First-principles data

## DyGdPt [Pnma, No. 62]
PBE+U results
atomic volume: 26 A^3/atom

## Cd<sub>5</sub>HgS<sub>6</sub> [P3m1, No. 156]
DFT (PBEsol) results
directionally averaged hole effective mass (harmonic mean): 0.270 m₀

## CuInSn [Amm2, No. 38]
DFT (PBE) results
remark: doubtful: it includes the strain energy of another functional's geometry
enthalpy of formation: 0.1 eV/atom

## HfZrS<sub>2</sub>Se<sub>2</sub>, 2D sheet, ε<sub>biax</sub> = +2% in plane
DFT (PBE) results
E(ε) − E(0): 8.436 meV per atom
mean normal membrane stress (tension positive): 1.618 N/m